Computed values

- ZrClF in P63/mmc, on the lattice of TiClF: DFT-PBEsol density of states within about 0.2 eV of the Fermi level 0.833 states/eV per atom
- ZnMnPI in #156: DFT-PBEsol (remark: not the ground state) density of states within about 0.2 eV of the Fermi level 0.260 states/eV per atom, mean Fermi velocity 2.777 10⁵ m/s, spin polarisation near the Fermi level -31.38 %, largest spin moment on one atom 4.086 μB